Simulation summary

## Ti8C2N3 [C2/m]
DFT (r2SCAN) results
interband ε2 (0.5 eV): 53
interband ε2 (0.75 eV): 39
interband ε2 (1 eV): 32
interband ε2 (1.25 eV): 27
interband ε2 (1.5 eV): 23
interband ε2 (2 eV): 21

## As3Se2 [R-3m]
r2SCAN+rVV10 results
interband ε2 (0.5 eV): 20
interband ε2 (0.75 eV): 11
interband ε2 (1 eV): 11
interband ε2 (1.25 eV): 8.8
interband ε2 (1.5 eV): 12
interband ε2 (2 eV): 10

## SnSrSb2 [I4/mcm]
r2SCAN+rVV10 results
interband ε2 (3 eV): 16
interband ε2 (5 eV): 7.4

## sodium zinc antimonide (NaZnSb) [P4/nmm]
DFT (r2SCAN) results
interband ε2 (0.5 eV): 0.33
interband ε2 (0.75 eV): 0.33
interband ε2 (1 eV): 0.38
interband ε2 (1.25 eV): 0.56
interband ε2 (1.5 eV): 0.70
interband ε2 (2 eV): 4.2

## Ru2Ni7La3 [R-3m]
DFT (r2SCAN) results
interband ε2 (3 eV): 17
interband ε2 (5 eV): 8.4

## Al2Ir [Cmcm]
DFT (r2SCAN) results
interband ε2 (3 eV): 11
interband ε2 (5 eV): 12

## ScPt2Si3 [C2/m]
DFT (r2SCAN) results
interband ε2 (3 eV): 18
interband ε2 (5 eV): 9.0

## Co2FeTi [P4/mmm]
DFT (r2SCAN) results
interband ε2 (3 eV): 27
interband ε2 (5 eV): 6.6

## Cu4Zr3Ge2 [P-62m]
DFT (r2SCAN) results
interband ε2 (0.5 eV): 42
interband ε2 (0.75 eV): 28
interband ε2 (1 eV): 27
interband ε2 (1.25 eV): 24
interband ε2 (1.5 eV): 23
interband ε2 (2 eV): 22

## α-Ta5Si3 [I4/mcm]
DFT (r2SCAN) results
interband ε2 (3 eV): 14
interband ε2 (5 eV): 12

## Ni4PdAlAs [P4/mmm]
DFT (r2SCAN) results
interband ε2 (0.5 eV): 24
interband ε2 (0.75 eV): 39
interband ε2 (1 eV): 68
interband ε2 (1.25 eV): 54
interband ε2 (1.5 eV): 43
interband ε2 (2 eV): 23

## RuYLa [I4mm]
r2SCAN+rVV10 results
interband ε2 (3 eV): 15
interband ε2 (5 eV): 6.4

## PdMoTa6 [I4/mmm]
DFT (r2SCAN) results
interband ε2 (0.5 eV): 99
interband ε2 (0.75 eV): 67
interband ε2 (1 eV): 56
interband ε2 (1.25 eV): 46
interband ε2 (1.5 eV): 36
interband ε2 (2 eV): 26

## GaHf4P [P4/mcc]
DFT (r2SCAN) results
interband ε2 (3 eV): 14
interband ε2 (5 eV): 9.4

## InZn2Au4Mg [R-3m]
DFT (r2SCAN) results
interband ε2 (3 eV): 5.2
interband ε2 (5 eV): 2.8

## Zn2PdMgSc4 [R-3m]
DFT (r2SCAN) results
interband ε2 (3 eV): 8.6
interband ε2 (5 eV): 8.6

## InTiCo2 [P4/mmm]
DFT (r2SCAN) results
interband ε2 (0.5 eV): 19
interband ε2 (0.75 eV): 6.9
interband ε2 (1 eV): 9.4
interband ε2 (1.25 eV): 20
interband ε2 (1.5 eV): 17
interband ε2 (2 eV): 27

## SrPF [Cmcm]
DFT (r2SCAN) results
interband ε2 (3 eV): 0.22
interband ε2 (5 eV): 4.4

## InPd14Y [P4/mmm]
DFT (r2SCAN) results
interband ε2 (3 eV): 11
interband ε2 (5 eV): 6.6

## W2Ta5 [R-3m]
DFT (r2SCAN) results
interband ε2 (3 eV): 17
interband ε2 (5 eV): 17

## Co13La [Fm-3c]
DFT (r2SCAN) results
interband ε2 (0.5 eV): 114
interband ε2 (0.75 eV): 74
interband ε2 (1 eV): 43
interband ε2 (1.25 eV): 30
interband ε2 (1.5 eV): 26
interband ε2 (2 eV): 22

## Ga3ZnPd4Y2 [P-4m2]
DFT (r2SCAN) results
interband ε2 (3 eV): 6.4
interband ε2 (5 eV): 6.8

## Sn2Pt2Rh4B [I4/mmm]
DFT (r2SCAN) results
interband ε2 (0.5 eV): 22
interband ε2 (0.75 eV): 19
interband ε2 (1 eV): 21
interband ε2 (1.25 eV): 40
interband ε2 (1.5 eV): 64
interband ε2 (2 eV): 33

## Y2Pd9Zn [P4/mmm]
DFT (r2SCAN) results
interband ε2 (3 eV): 17
interband ε2 (5 eV): 7.7